DFT results

r2SCAN+rVV10 gives a surface N atom (bonded to 2 Si, and to Pt of the adsorbate; 0.1 Å below the adsorbate-free surface's top heavy atom) beside intact adsorbed Pt(MeCp)Me3 on bare β-Si3N4(0001) (coverage 0.67 per nm²) (remark: the surface is metastable, as it has a lower form; partly dissociated, with a bond stretched by over 18%; at best metastable, as a reacted form is lower) a d_min(N–Si) of 1.68 Å, a d_max(N–Si) of 1.71 Å and a N–Pt(ads) bond length of 2.30 Å.

r2SCAN+rVV10 predicts that an N atom (in H6NSi2; bonded to 2 Si, and to Hf of the surface) of reacted trisilylamine (split into H6NSi2 (on Hf) and SiH3 (on O)) on fluorinated monoclinic HfO2(001), with 7.6 bridging F per nm² (coverage 0.95 per nm²) (remark: one of several forms of this termination; the surface is metastable, as it has a lower form; other products may be lower) has a d_min(N–Si) of 1.71 Å, a d_max(N–Si) of 1.73 Å, an adsorbate–surface N–Hf bond length of 2.10 Å and a vertical offset Δz from the highest non-H atom of the pre-adsorption surface of 1.0 Å.